Calculated properties

Compound	Case	Method	Remark	Optical (0 → -1) transition level above the o-HfO$_{2}$ VBM [eV]	Franck-Condon shift in the final state of the 0 → -1 charge transition [eV]	Optical (-1 → 0) transition level above the o-HfO$_{2}$ VBM [eV]	Franck-Condon shift in the final state of the -1 → 0 charge transition [eV]	ΔQ between the relaxed geometries of charge states 0 and -1 [amu^½ Å]
an O vacancy near the interface of orthorhombic HfO2(100) on amorphous SiO2	4.5 Å into the orthorhombic HfO2 from interface 1, at a site bonded to 3 Hf	HSE06 hybrid DFT	one site in one model; a metastable level; this method missed its lab check	6.27	0.77	4.47	1.03	4.5